Simulation summary

According to PBEsol+DMFT, the orthorhombic Ni₅Si(010) surface [Cmmm] (slab thickness = 10.2 Å) has a largest persistent d-electron local moment in the paramagnet of 0.245 μ_B, a max. d-shell μ_inst of 1.008 μ_B and a mass enhancement m*/m of 1.830.
According to r²SCAN+D3(BJ), the point defect V_Ag⁰ (3-fold site) in monoclinic Ag₅Cl₅Hg₄P₈ [C2/m] (simulation box of 44 atoms) has a calculated maximum gap around the Fermi energy of 1.528 eV and a calculated occupied-unoccupied gap of 0.000 eV.
At the r²SCAN+rVV10 level, a two-dimensional (2D) nanosheet of hexagonal AsCo₂Te₂ [P6₃/mmc] (4-layer-thick film) shows a work function φ of 4.8 eV.
According to HSE06 hybrid DFT, the tetragonal PdPt₅Zn₄(110) surface [P4/mmm] (slab thickness = 7.9 Å) (remark: doubtful: it includes the strain energy of another functional's geometry) has a surface energy per unit area of 1.7 J m⁻².
At the r2SCAN meta-GGA level, the point defect V_Mn⁰ (next to 4 Nb and 4 Ti) in tetragonal Mn₃NbTi₂ [P4/mmm] (24-atom simulation cell, with respect to the elemental phases) (remark: doubtful) shows a formation energy of 1.7 eV.
According to r²SCAN+SOC, the point defect Te_Sn⁰ (site 1 of 3) in rhombohedral AuSn₃Te₄ [R3m] (simulation box of 32 atoms) has a mean density of states in a window of roughly ±0.4 eV centred on E_F of 0.324 states/eV per atom.
According to GGA-PBEsol, the rocksalt SnTe(112̄0) surface (slab thickness = 13.3 Å) has an E_vac − E_VBM of 4.4 eV.
According to AM05, the rhombohedral Cu₃Ni₂Ru₂(112̄0) surface [R3m] (slab thickness = 6.4 Å) (remark: doubtful: it includes the strain energy of another functional's geometry) has a surface energy per unit area of 2.8 J m⁻².
At the GGA-PBEsol level, the point defect Cl_S (site 3 of 3) in hexagonal AlLa₃MgS₇ [P6₃] (1/14 substitution) shows a calculated maximum gap around the Fermi energy of 2.112 eV and a calculated occupied-unoccupied gap of 0.000 eV.
At the HSE06 hybrid DFT level, the trigonal Ba₃MnO₆Sb₂(101̄0) surface [P3̄m1] (slab thickness = 10.0 Å) shows a calculated VBM–CBM gap of 1.4 eV.
At the r2SCAN meta-GGA level, cubic CoFe₃Sn₄ [Im3̄m] (remark: not the ground state; doubtful: it includes the strain energy of another functional's geometry) shows a heat of formation of 0.5 eV per atom.
At the AM05 level, the point defect Ga_Y⁰ in tetragonal Ga₂YZn₆ [P4/mmm] (simulation box of 36 atoms) shows a mean density of states in a window of roughly ±0.4 eV centred on E_F of 0.269 states/eV per atom.
At the HSE06 hybrid DFT level, a neutral Ga vacancy in Sc6InGa [P4/mmm] (32-atom cell) shows a mean density of states in a window of roughly ±0.4 eV centred on E_F of 1.098 states/eV per atom.
At the SevenNet-l3i5 (machine-learned potential) level, monoclinic HgPSbSn₃ [P2₁/m] shows a heat of formation of 0.1 eV per atom.
According to HSE06 hybrid DFT, the (100) surface of Au8Sn [I4/mmm] (8.8 Å film) has a calculated VBM–CBM gap of 0.0 eV.
At the GGA-PBEsol level, the orthorhombic InNY₂(001) surface [Cmcm] (slab thickness = 12.0 Å) shows a surface energy per unit area of 1.1 J m⁻².